Computed values

[CHGNet 0.3.0 (machine-learned potential)] SiO2 (Ima2), +2% biaxial strain in the (001) plane: energy relative to the unstrained cell = 5.114 meV/atom, mean in-plane stress, positive in tension = 2.144 GPa
[PBEsol] MgLaTl (P-62m), +1.6% uniaxial strain along [11-20]: energy relative to the unstrained cell = 1.539 meV/atom, uniaxial stress, positive in tension = 1.071 GPa
[SevenNet-0+D3(BJ) (machine-learned potential)] MgCd2HgTe4 (Pm, No. 6), uniaxial strain ε = -0.75% along [010]: energy relative to the unstrained cell = 0.158 meV/atom, uniaxial stress, positive in tension = -0.192 GPa
[GFN1-xTB (tight binding)] CoNi3Si8 (Pmmm, No. 47), (001) in-plane biaxial strain of +1.5%, no out-of-plane cell relaxation: energy relative to the unstrained cell = 4.555 meV/atom, mean in-plane stress, positive in tension = 3.146 GPa
[PBE] SnCSi6 (P-42m, No. 111), -0.5% biaxial strain parallel to (001): energy relative to the unstrained cell = 0.511 meV/atom, mean in-plane stress, positive in tension = -0.821 GPa
[SevenNet-0+D3(BJ) (machine-learned potential)] BiVC2 (P63mc, No. 186), -2.4% biaxial strain parallel to (0001) (remark: doubtful: it relaxed to a cell whose proportions differ from the given one's by over 8%): energy relative to the unstrained cell = 8.607 meV/atom, mean in-plane stress, positive in tension = -4.125 GPa
[PW91] LaH2F (P6/mmm), -1% uniaxial strain along [11-20]: energy relative to the unstrained cell = 0.668 meV/atom, uniaxial stress, positive in tension = -0.970 GPa
[r²SCAN] Li5NCl2 (R-3m, No. 166), uniaxial strain ε = -0.75% along [1-100]: energy relative to the unstrained cell = 0.195 meV/atom, uniaxial stress, positive in tension = -0.625 GPa
[PBE] YSc2AlN4 (I4/mmm, No. 139), uniaxial strain ε = -2.4% along [001]: energy relative to the unstrained cell = 7.979 meV/atom, uniaxial stress, positive in tension = -9.415 GPa
[PBEsol] BaSrTi2O6 (Cm), -1.5% uniaxial strain along [010]: energy relative to the unstrained cell = 2.089 meV/atom, uniaxial stress, positive in tension = -3.548 GPa
[CHGNet 0.3.0 (machine-learned potential)] VTaSe4 (Cmmm, No. 65), uniaxial [001] strain of +1.5%, laterally clamped: energy relative to the unstrained cell = 0.954 meV/atom, uniaxial stress, positive in tension = 0.985 GPa
[PBEsol] GeSi2N4 (P21/m, No. 11), (001) in-plane biaxial strain of +3%, no out-of-plane cell relaxation (remark: doubtful): energy relative to the unstrained cell = 30.36 meV/atom
[MEAM (force field)] AlN, uniaxial strain ε = +3.6% along [11-20]: energy relative to the unstrained cell = 4.321 meV/atom, uniaxial stress, positive in tension = 3.249 GPa
[r²SCAN] SnSiGe2 (P-4m2), -1% biaxial strain in the (001) plane: energy relative to the unstrained cell = 2.092 meV/atom, mean in-plane stress, positive in tension = -1.292 GPa
[r²SCAN] La2SSe2 (P-6m2, No. 187), -0.5% biaxial strain parallel to (10-10): energy relative to the unstrained cell = 0.365 meV/atom, mean in-plane stress, positive in tension = -0.317 GPa
[SevenNet-l3i5 (machine-learned potential)] Co2PtNiSi4 (Pm, No. 6), uniaxial [010] strain of +2.4%, laterally clamped: energy relative to the unstrained cell = 3.927 meV/atom, uniaxial stress, positive in tension = 4.040 GPa